{"compound": "Mg4 Sc1 Zn5", "space_group": "P4/mmm, No. 123", "method": "GAM", "remark": "doubtful: it includes the strain energy of another functional's geometry", "heat of formation [eV/atom]": -0.05}
{"compound": "Ca1 Ga4 Ni1", "space_group": "Pmma, No. 51", "system": "Au replacing Ni (AuNi), substitution level 1/4", "method": "PBEsol", "average DOS within approximately ±0.4 eV of the Fermi level [states/eV per atom]": 0.348}
{"compound": "ZrSn2S5Se", "space_group": "Cm", "system": "Te substituting for S (site 2 of 5), 1 in 15", "method": "MN15", "calculated largest energy gap near the Fermi level [eV]": 2.469, "calculated E_gap (HOMO-LUMO) [eV]": 2.469}
{"compound": "F6 Sr1 V1 Zn1", "space_group": "P312, No. 149", "method": "PET-OMat-S (machine-learned potential)", "lowest optical phonon frequency at Γ (imaginary shown as negative) [cm⁻¹]": 102.7}
{"compound": "Au1 Rb1 Se1(100) surface", "space_group": "Cmcm, No. 63", "system": "10.1 Å slab", "method": "r2SCAN", "VBM depth below vacuum [eV]": 4.32}
{"compound": "As1 Ca4 N1 Te1", "space_group": "Cmcm, No. 63", "system": "S replacing As (SAs), substitution level 1/4", "method": "BEEF-vdW", "remark": "doubtful: it includes the strain energy of another functional's geometry", "substitution energy [eV]": -0.46}
{"compound": "η-AuSn4", "space_group": "Ccce", "system": "(010) surface, 17.6 Å film", "method": "r2SCAN", "remark": "doubtful", "average DOS within approximately ±0.2 eV of the Fermi level [states/eV per atom]": 0.471}
{"compound": "Si2 Y1", "system": "slab model of the (10-11) surface, thickness ~8 Å, Sn replacing the outermost Si atoms", "method": "HISS", "average DOS within approximately ±0.2 eV of the Fermi level [states/eV per atom]": 0.373}
{"compound": "chalcopyrite CdGeP2", "system": "Bi replacing Ge (BiGe), substitution level 1/10", "method": "PBEsol", "total spin magnetic moment of the cell [μB]": 0.926, "largest on-site spin moment [μB]": 0.100}
{"compound": "Pd2In3", "space_group": "P-3m1", "system": "Ti substituting for In (11-fold site), 11.1% Ti", "method": "r2SCAN", "average DOS within approximately ±0.4 eV of the Fermi level [states/eV per atom]": 0.378}
{"compound": "Cr1 Ir2(001) surface", "space_group": "Cmcm, No. 63", "system": "4.2 Å slab", "method": "PBEsol", "average DOS within approximately ±0.2 eV of the Fermi level [states/eV per atom]": 1.321}
{"compound": "LiInSi2O6", "space_group": "C2/c", "method": "mBEEF", "remark": "doubtful: it includes the strain energy of another functional's geometry", "heat of formation [eV/atom]": -2.70}
{"compound": "Bi5 La3 Ti1", "space_group": "P63/mcm, No. 193", "system": "K replacing La (KLa), substitution level 1/12", "method": "r2SCAN+SOC", "remark": "doubtful: it includes the strain energy of another functional's geometry", "substitution energy [eV]": 1.80}
{"compound": "Ag2In2STe3", "space_group": "C2", "system": "P substituting for S, 1 in 4", "method": "HSE06", "remark": "doubtful: it includes the strain energy of another functional's geometry", "substitution energy [eV]": 1.80}
{"compound": "D022 VPt3(100) surface", "space_group": "I4/mmm, No. 139", "system": "5.8 Å slab", "method": "LDA", "total magnetic moment per atom [μ_B/atom]": 0.30}
{"compound": "Co2 La6 Pd1", "space_group": "P-31m, No. 162", "method": "PBEsol", "lowest optical phonon frequency at Γ (imaginary shown as negative) [cm⁻¹]": 33.63}